We ran r2SCAN+rVV10 on CsNaCuI3 (Cmcm, orthorhombic) and found that its average volume per atom is 35.9 A^3/atom.

When Tl2WO3(TeO3) (R3m) is calculated with r2SCAN, the average volume per atom is 16.2 A^3/atom.